| compound | method | remark | result |
|---|---|---|---|
| Ag4SiO4(110)/Ag2SiO3(010) | r2SCAN+rVV10 with HSE06 band edges | - | valence band lineup (Ag4SiO4 measured from Ag2SiO3) 0.43 eV; conduction band lineup (Ag4SiO4 measured from Ag2SiO3) 0.21 eV |
| P21/m HfSe3(001) on P2/c InTaO4(110) | r2SCAN+rVV10 with HSE06 band edges | - | valence band lineup (HfSe3 measured from InTaO4) 1.73 eV; conduction band lineup (HfSe3 measured from InTaO4) -2.81 eV |
| F-43m AlP(110) on C2/c Nb2O5(100) | r2SCAN+rVV10 with HSE06 band edges | - | valence band lineup (AlP measured from Nb2O5) 2.30 eV; conduction band lineup (AlP measured from Nb2O5) 0.46 eV |
| P4/nmm PrOBr(001) on Fm-3m BaSe(100) | r2SCAN+rVV10 with HSE06 band edges | 4f levels left out | valence band lineup (PrOBr measured from BaSe) -3.10 eV; conduction band lineup (PrOBr measured from BaSe) -0.39 eV |
| MgTe2(110)/SrV2O6(001) | r2SCAN+rVV10 with HSE06 band edges | - | valence band lineup (MgTe2 measured from SrV2O6) 3.41 eV; conduction band lineup (MgTe2 measured from SrV2O6) 0.94 eV |
| AlSb(110)/CuAlTe2(110), lattice match 2 | r2SCAN+rVV10 | this method missed its lab check | valence band lineup (AlSb measured from CuAlTe2) 0.10 eV; conduction band lineup (AlSb measured from CuAlTe2) -0.21 eV |
| Ta3N5(001)/NaTmS2(0001) | r2SCAN+rVV10 with HSE06 band edges | 4f levels left out | valence band lineup (Ta3N5 measured from NaTmS2) 0.63 eV; conduction band lineup (Ta3N5 measured from NaTmS2) -0.30 eV |
| PbSe(100)/ZnTe(100), lattice match 2 | r2SCAN+rVV10 with dielectric-dependent hybrid r2SCAN band edges | this method missed its lab check | valence band lineup (PbSe measured from ZnTe) 0.13 eV; conduction band lineup (PbSe measured from ZnTe) -1.80 eV |
| GaAs(110)/InGaAs2(112) [zincblende (110)], lattice match 2 | r2SCAN+rVV10 with HSE06 band edges | not checked against measurements | valence band lineup (GaAs measured from InGaAs2) -0.10 eV; conduction band lineup (GaAs measured from InGaAs2) 0.64 eV |
| Pnma P2O5(100) on F-43m BeTe(110) | r2SCAN+rVV10 with HSE06 band edges | - | valence band lineup (P2O5 measured from BeTe) -6.07 eV; conduction band lineup (P2O5 measured from BeTe) -0.84 eV |
| MoO3(100)/ZnSiAs2(110) | r2SCAN+rVV10 with HSE06 band edges | - | valence band lineup (MoO3 measured from ZnSiAs2) -3.07 eV; conduction band lineup (MoO3 measured from ZnSiAs2) -1.56 eV |
| I-42d MgGeP2(001) on F-43m BeTe(100), fit 2 | r2SCAN+rVV10 with dielectric-dependent hybrid r2SCAN band edges | not checked against measurements | valence band lineup (MgGeP2 measured from BeTe) -0.70 eV; conduction band lineup (MgGeP2 measured from BeTe) -1.16 eV |
| AlGaN2(010) [wurtzite (10-10)]/NiWO4(010) | r2SCAN+rVV10 with HSE06 band edges | - | valence band lineup (AlGaN2 measured from NiWO4) 1.29 eV; conduction band lineup (AlGaN2 measured from NiWO4) 1.79 eV |
| NaTmS2(0001)/TbPO4(100) | r2SCAN+rVV10 with HSE06 band edges | 4f levels left out | valence band lineup (NaTmS2 measured from TbPO4) 4.24 eV; conduction band lineup (NaTmS2 measured from TbPO4) -0.50 eV |
| MgBe2N2(0001)/InGa3N4(010) [wurtzite (11-20)] | r2SCAN+rVV10 with HSE06 band edges | - | valence band lineup (MgBe2N2 measured from InGa3N4) 0.11 eV; conduction band lineup (MgBe2N2 measured from InGa3N4) 3.35 eV |
| FeBO3(0001)/SrMg2Bi2(0001) | r2SCAN+rVV10 with HSE06 band edges | - | valence band lineup (FeBO3 measured from SrMg2Bi2) -2.95 eV; conduction band lineup (FeBO3 measured from SrMg2Bi2) 0.22 eV |
| InAs(110)/cubic CdSe(110), lattice match 2 | r2SCAN+rVV10 | this method missed its lab check | valence band lineup (InAs measured from CdSe) 0.77 eV; conduction band lineup (InAs measured from CdSe) -0.11 eV |
| ZnSnAs2(110)/InP(110) | r2SCAN+rVV10 | not checked against measurements | valence band lineup (ZnSnAs2 measured from InP) 0.49 eV; conduction band lineup (ZnSnAs2 measured from InP) -0.29 eV |
| F-43m ZnTe(100) on Pm-3m PbTiO3(100) | r2SCAN+rVV10 with HSE06 band edges | - | valence band lineup (ZnTe measured from PbTiO3) 2.06 eV; conduction band lineup (ZnTe measured from PbTiO3) 1.39 eV |
| Pnma GeS(001) on P63/mmc SrIn2P2(0001) | r2SCAN+rVV10 with HSE06 band edges | - | valence band lineup (GeS measured from SrIn2P2) -0.53 eV; conduction band lineup (GeS measured from SrIn2P2) 0.15 eV |
| HgCdTe2(001) [zincblende (100)]/FeF2(001) | r2SCAN+rVV10 with HSE06 band edges | - | valence band lineup (HgCdTe2 measured from FeF2) 0.71 eV; conduction band lineup (HgCdTe2 measured from FeF2) -2.57 eV |
| SrCN2(01-12)/InSb(110) | r2SCAN+rVV10 with HSE06 band edges | - | valence band lineup (SrCN2 measured from InSb) -1.27 eV; conduction band lineup (SrCN2 measured from InSb) 3.05 eV |
| AgAlS2(110)/ZnGeP2(110), lattice match 2 | r2SCAN+rVV10 | this method missed its lab check | valence band lineup (AgAlS2 measured from ZnGeP2) -0.92 eV; conduction band lineup (AgAlS2 measured from ZnGeP2) 0.20 eV |
| Mg2V2O7(01-1)/TlInS2(0001) | r2SCAN+rVV10 with HSE06 band edges | - | valence band lineup (Mg2V2O7 measured from TlInS2) -3.76 eV; conduction band lineup (Mg2V2O7 measured from TlInS2) -0.32 eV |
| MgSiAs2(101)/Ba2PdF6(100) | r2SCAN+rVV10 with HSE06 band edges | - | valence band lineup (MgSiAs2 measured from Ba2PdF6) 2.88 eV; conduction band lineup (MgSiAs2 measured from Ba2PdF6) 0.61 eV |
| Bi2Al4O9(100)/LaOF(100) | r2SCAN+rVV10 with HSE06 band edges | - | valence band lineup (Bi2Al4O9 measured from LaOF) 0.26 eV; conduction band lineup (Bi2Al4O9 measured from LaOF) -2.27 eV |
| CuGaSe2(101)/SrBi2Ta2O9(110) | r2SCAN+rVV10 with HSE06 band edges | - | valence band lineup (CuGaSe2 measured from SrBi2Ta2O9) 2.16 eV; conduction band lineup (CuGaSe2 measured from SrBi2Ta2O9) -0.22 eV |
| Pm-3m CsHgF3(110) on F-43m VFeSb(110) | r2SCAN+rVV10 with HSE06 band edges | - | valence band lineup (CsHgF3 measured from VFeSb) -1.32 eV; conduction band lineup (CsHgF3 measured from VFeSb) -0.44 eV |
| Mg4Nb2O9(0001)/BaSi2O5(100) | r2SCAN+rVV10 with HSE06 band edges | - | valence band lineup (Mg4Nb2O9 measured from BaSi2O5) 0.82 eV; conduction band lineup (Mg4Nb2O9 measured from BaSi2O5) -0.61 eV |
| CaZn2As2(0001)/Sc2O2S(0001) | r2SCAN+rVV10 with HSE06 band edges | - | valence band lineup (CaZn2As2 measured from Sc2O2S) 2.29 eV; conduction band lineup (CaZn2As2 measured from Sc2O2S) 0.26 eV |
| TlAgTe(101)/ferroelectric orthorhombic HfO2(210) | r2SCAN+rVV10 with HSE06 band edges | - | valence band lineup (TlAgTe measured from HfO2) 3.13 eV; conduction band lineup (TlAgTe measured from HfO2) -2.03 eV |
| PbClF(001)/AcBr3(10-11) | r2SCAN+rVV10 with HSE06 band edges | - | valence band lineup (PbClF measured from AcBr3) -0.74 eV |